{"compound": "monoclinic ordered MgS0.5Te0.5", "space_group": "Cm", "system": "(010) surface, t_film = 10.8 Å", "method": "DFT (r2SCAN)", "remark": "doubtful: it includes the strain energy of another functional's geometry", "surface energy [J/m2]": 0.4}
{"compound": "orthorhombic Ta2NbCN2", "space_group": "Amm2", "system": "(010) surface, t_film = 18.2 Å", "method": "BLYP", "work function [eV]": 3.8}
{"compound": "tetragonal BaFe2PAs", "space_group": "I4mm", "method": "DFT (PBEsol)", "lattice constant a [Å]": 3.832, "lattice constant c [Å]": 12.31, "density [g/cm³]": 6.519, "mean distance to the nearest neighbour [Å]": 2.428, "shortest distance between two atoms [Å]": 2.172}
{"compound": "monoclinic Y2AlSnSi2", "space_group": "C2/m", "system": "(010) surface, t_film = 6.2 Å", "method": "revPBE", "surface energy [J/m2]": 0.9}
{"compound": "cubic CsSbO3", "space_group": "Pm-3m", "method": "hybrid DFT (HSE06)", "calculated band gap [eV]": 0.0}
{"compound": "orthorhombic CsKNaScF6", "space_group": "Pmmm", "method": "DFT (PBE)", "formation energy [eV/atom]": -3.3}
{"compound": "monoclinic Ta3Se3S", "space_group": "Cm", "method": "DFT (PBE)", "remark": "doubtful: the cell and its end members may not have kept one structure", "energy of mixing from Ta3S4 and Ta3Se4 in the C2/m structure [meV/atom]": 24.49}
{"compound": "rhombohedral InGaSeTe", "space_group": "R3m", "method": "PET-OMat-S+D3(BJ) (machine-learned potential)", "formation energy [eV/atom]": -0.3}
{"compound": "orthorhombic PdNiGeSi", "space_group": "Pmm2", "system": "(110) surface, t_film = 7.0 Å", "method": "DFT (PBE)", "density of states within about 0.2 eV of the Fermi level [states/eV per atom]": 0.368}
{"compound": "rhombohedral InAlNSb", "space_group": "R3m", "method": "DFT-LDA", "density of states within about 0.2 eV of the Fermi level [states/eV per atom]": 0.252}
{"compound": "CsYZnTe3", "space_group": "Cmcm", "method": "DFT (PBE)", "bulk modulus [GPa]": 18}
{"compound": "trigonal ordered Ga0.5Al0.5N", "space_group": "P3m1", "system": "substitutional indium impurity at the gallium site (site 1 of 2), on 1 of 8 sublattice sites", "method": "HSE06@PBE", "calculated widest gap near the Fermi level [eV]": 3.687, "calculated gap between filled and empty levels [eV]": 3.687}
{"compound": "monoclinic WMo3STe7", "space_group": "Pm", "system": "substitutional arsenic impurity at the sulfur site, on 1 of 4 sublattice sites", "method": "DFT (r2SCAN)", "remark": "doubtful: it includes the strain energy of another functional's geometry", "substitution energy [eV]": 1.4}
{"compound": "FeB-type HfSi", "space_group": "Pnma", "system": "(100) surface, 6.8 Å film", "method": "DFT (PBEsol)", "density of states within about 0.2 eV of the Fermi level [states/eV per atom]": 0.485}
{"compound": "rhombohedral CrCl3", "space_group": "R-3", "system": "sheet, 2 layers", "method": "rev-vdW-DF2", "remark": "doubtful", "electron effective mass [m_e]": 4.98}
{"compound": "Hf2Ga", "space_group": "I4/mcm", "method": "DFT (r2SCAN)", "density [g/cm³]": 12.12, "mean distance to the nearest neighbour [Å]": 2.773, "lattice constant a [Å]": 6.676, "lattice constant c [Å]": 5.245, "mean distance from Hf to its 5 nearest neighbours [Å]": 2.860, "measured": "a = 6.686, c = 5.295 Å (Al2Cu type)"}
{"compound": "trigonal ordered CdS0.5Se0.5", "space_group": "P3m1", "system": "substitutional zinc impurity at the cadmium site (next to 3 S and 1 Se), on 1 of 18 sublattice sites", "method": "DFT (PBEsol)", "lattice constant a [Å]": 4.194, "lattice constant c [Å]": 6.863, "mean distance from the doped site to its 4 nearest neighbours [Å]": 2.401, "change in volume per atom [%]": -1.337}
{"compound": "Si7Ge", "space_group": "P-43m", "system": "neutral Si vacancy (next to 1 Ge and 3 Si), 32-atom cell", "method": "MS2", "remark": "doubtful", "net spin moment of the cell [μB]": 2}
{"compound": "rhombohedral CaGa2Sb2", "space_group": "R-3m", "system": "neutral vacant gallium site, 35 atoms per supercell, pure elements as reference", "method": "DFT (PBE)", "formation energy [eV]": 1.4}
{"compound": "α-Fe", "system": "(110) surface, t_film = 10.0 Å", "method": "DFT (PBEsol)", "magnetic moment [μB/atom]": 2.4}
{"compound": "monoclinic WMoN", "space_group": "P2/m", "system": "(110) surface, t_film = 9.9 Å", "method": "RPBE", "calculated band gap [eV]": 0.0}
{"compound": "monoclinic Pb2O3", "space_group": "P21/c", "system": "(010) surface, t_film = 8.6 Å", "method": "DFT (r2SCAN)", "electron affinity [eV]": 4.3}
{"compound": "NiAs-type VP", "space_group": "P63/mmc", "system": "(10-10) surface, 8.0 Å film", "method": "DFT (PBEsol)", "mean distance to the nearest neighbour [Å]": 2.327, "distance between the film's outermost nuclei [Å]": 7.179, "shortest distance between two atoms [Å]": 2.284}
{"compound": "NbN", "system": "(10-10) slab, thickness ~8 Å, Mo replacing the outermost Nb atoms", "method": "DFT (PBE)", "density of states within about 0.2 eV of the Fermi level [states/eV per atom]": 0.512, "spin polarisation near the Fermi level [%]": 36.65, "largest spin moment on one atom [μB]": 0.852}